1. Si, C_Si–Te_Si, net spin 1 μB at charge +1 and 0 μB at charge 0: r²SCAN + one-dimensional multiphonon theory with HSE06 coupling (remark: other routes probably dominate; such values missed their lab check badly, and real capture can be far faster) direct multiphonon capture cross-section at 300 K (hole capture at charge 0) 1.9e-15 cm²
2. OZn, Sn_Zn–Hᵢ, net spin 0 μB at charge +3 and 1 μB at charge +2, in a metastable form at charge +3: HISS + one-dimensional multiphonon theory with HSE06 coupling (remark: one charge is never the lowest (negative U); the pair isn't bound at some charges; one vibration describes it poorly; from an extrapolated curve; near or past the s-wave limit, so it only shows fast capture; such values missed their lab check badly, and real capture can be far faster) direct multiphonon capture cross-section at 300 K (electron capture at charge +3) 1.2e-11 cm²
3. bixbyite In₂O₃ in Ia3̄, cubic, point defect Se_O, net spin 1 μB at charge +3 and 0 μB at charge +2, in a metastable form at charge +3: r²SCAN + one-dimensional multiphonon theory with HSE06 coupling (remark: it has rearranged away from the named sites; one charge is never the lowest (negative U); one charge would lose its carrier to a band; other routes probably dominate; such values missed their lab check badly, and real capture can be far faster) direct multiphonon capture cross-section at 300 K (electron capture at charge +3) 6.7e-23 cm²
4. sinoite (N₂OSi₂), point defect Cu_Si, net spin 4 μB at charge +1 and 3 μB at charge 0: HISS + one-dimensional multiphonon theory with HSE06 coupling (remark: from an extrapolated curve; such values missed their lab check badly, and real capture can be far faster) direct multiphonon capture cross-section at 300 K (hole capture at charge 0) 2.4e-15 cm²
5. 4H-SiC in P63mc, As on Si's site next to P on C's site, on the hexagonal site of C and the quasi-cubic site of Si, net spin 1 μB at charge +1 and 0 μB at charge 0: HISS + one-dimensional multiphonon theory with HSE06 coupling (remark: one charge is never the lowest (negative U); the same atoms are lower as another defect; from an extrapolated curve; near or past the s-wave limit, so it only shows fast capture; such values missed their lab check badly, and real capture can be far faster) direct multiphonon capture cross-section at 300 K (electron capture at charge +1) 2.1e-13 cm²
6. sapphire (Al₂O₃), point defect Au_Al, net spin 1 μB at charge -1 and 0 μB at charge -2: r²SCAN + one-dimensional multiphonon theory with HSE06 coupling (remark: the carrier changes its orbital on the way; from an extrapolated curve; other routes probably dominate; such values missed their lab check badly, and real capture can be far faster) direct multiphonon capture cross-section at 300 K (hole capture at charge -2) 4.9e-22 cm²
7. InP, point defect In_P, net spin 1 μB at charge -1 and 0 μB at charge -2: r²SCAN + one-dimensional multiphonon theory with HSE06 coupling (remark: one charge would lose its carrier to a band; depends on where the coupling is taken; such values missed their lab check badly, and real capture can be far faster) direct multiphonon capture cross-section at 300 K (electron capture at charge -1) 3.1e-20 cm²
8. GaP, point defect Sb_Ga, net spin 0 μB at charge 0 and 1 μB at charge -1: HISS + one-dimensional multiphonon theory with HSE06 coupling (remark: such values missed their lab check badly, and real capture can be far faster) direct multiphonon capture cross-section at 300 K (electron capture at charge 0) 2.1e-15 cm²